At the PBEsol level, the (111) surface of NbRh3 (Pm-3m) (8.9 Å film) shows a surface energy per unit area of 2.67 J m⁻².
According to vdW-DF3-opt1, the (010) surface of Cu2ZnGeS2Se2 (Pmn21) (13.2 Å film) has an IP of 5.06 eV.